Computed values

tetragonal Sc<sub>2</sub>Pb<sub>3</sub>O<sub>5</sub>F<sub>2</sub> in #139 by GGA-PBEsol -> volume per atom 14.8 Å3/atom
CuAu-ordered AlGaN<sub>2</sub>, +1% (001) biaxial strain by GGA-PBE -> strain along the (001) plane normal -1.079 %